CsVO2Cl2 [Pnma]
functional: r2SCAN+rVV10
ΔH_f: -2.23 eV per atom

OsAs2Se [P21/c]
functional: GGA-PBEsol
ΔH_f: -0.23 eV per atom

O32Ti15W [Fmmm]
functional: r2SCANh
ΔH_f: -3.26 eV per atom

CsSe4SnY4 [R-3m]
functional: r²SCAN
ΔH_f: -1.79 eV per atom

NdPaO4 [P4/mmm]
functional: r²SCAN
ΔH_f: -3.93 eV per atom

PdAg4Au7 [P2/m]
functional: r²SCAN
ΔH_f: -0.08 eV per atom

AlP [P6cc]
functional: r²SCAN
ΔH_f: -0.59 eV per atom
lab value: AlP (zincblende, F-43m): formation enthalpy = -164.4 kJ/mol (298.15 K)

Sr6CrTi5IrV11O48 [P1]
functional: r²SCAN
ΔH_f: -2.84 eV per atom

N4Si2W [R3m]
functional: r²SCAN
ΔH_f: -1.08 eV per atom

Ag33Rb4 [P-3]
functional: r2SCAN+rVV10
ΔH_f: 0.03 eV per atom

Ag2TeO3 [P21/c]
functional: HSEsol
ΔH_f: -0.56 eV per atom

Be3TeSe2 [P3m1]
functional: r2SCAN+rVV10
ΔH_f: -0.74 eV per atom

Mg5O15Ta4 [P3]
functional: r²SCAN
ΔH_f: -3.05 eV per atom

HKMoO4 [P4_3]
functional: r²SCAN
ΔH_f: -1.94 eV per atom

GaN3Zr3 [Pbcm]
functional: r²SCAN
ΔH_f: -1.55 eV per atom

CuGe8Rh7 [Cm]
functional: r²SCAN
ΔH_f: -0.50 eV per atom

AsBe5CsHf6Te6 [P-62m]
functional: r2SCAN+rVV10
ΔH_f: -0.66 eV per atom

I3MgTl [Pnma]
functional: r²SCAN
ΔH_f: -1.04 eV per atom

F8NbNi [P2/c]
functional: r2SCAN+rVV10
ΔH_f: -2.77 eV per atom

Au18Al17PS36 [P-3m1]
functional: B3LYP
ΔH_f: -0.87 eV per atom

B5C2N5 [P2/c]
functional: r²SCAN
ΔH_f: -1.09 eV per atom

In4MgN4O [Pmc2_1]
functional: r2SCAN+rVV10
ΔH_f: -0.66 eV per atom

Al8BFO27V7 [P1]
functional: HSE
ΔH_f: -2.79 eV per atom

Ca4Ge2S3 [R-3m]
functional: r2SCAN+rVV10
ΔH_f: -1.85 eV per atom